MgAl2O4 (amorphous), one H2 molecule / r2SCAN+rVV10 (remark: not checked against measurements; a learned potential made the glass) / solution energy at the lowest site (from the free gas, negative if bound, median over 5 cells) 0.12 eV / solution energy at the lowest site with zero-point energy (from the free gas, negative if bound, median over 5 cells) 0.26 eV
Al2SiO5 (amorphous), one Ne atom / r2SCAN on r2SCAN+rVV10 geometries (remark: not checked against measurements; a learned potential made the glass; in some cells counted from a lower form of the glass) / solution energy at the lowest site (from the free gas, negative if bound, median over 5 cells) 0.06 eV
La2Si2O7 (amorphous), one triplet O2 molecule / rev-vdW-DF2 on r2SCAN+rVV10 geometries (remark: not checked against measurements; a learned potential made the glass; the search can miss sites where the gas takes an electron or reacts) / solution energy at the lowest site (from the free gas, negative if bound, median over 5 cells) 0.15 eV